r2SCAN, with a core hole gives Pt2TiMg (#225) (element: Mg) an average Mg 2p3/2 binding energy (core-hole method) of 48.88 eV and a span of 2p3/2 XPS binding energies over all magnesium sites of 0.00 eV.